Compound	Symmetry	Case	Method	¹⁷O hyperfine coupling (Axx + Ayy + Azz)/3 [MHz]	Axial component of the ¹⁷O hyperfine tensor, (A∥ − A_iso)/2 [MHz]	Electric quadrupole interaction constant eQV_zz/h of O-17 [MHz]	Site spin magnetisation (Voronoi-cell integration) [electrons]
monoclinic HfO2	P21/c	La on Hf's site next to Nb on Hf's site, charge -1, spin 1/2, about C1 symmetry, nucleus: O with 1 Hf at 2.01 Å, 1 Nb at 2.02 Å and 1 La at 2.39 Å, 2.02 Å from the atom with the most spin	PBEsol on HSE06 geometries	4.50	-4.44	-1.77	0.043